DFT results

| Formula | Space group | Method | Lowest optical phonon at the zone centre (negative if imaginary) [cm⁻¹] |
|---|---|---|---|
| monoclinic H2Ba2SOI2 | Cm | vdW-DF2 | 42.87 |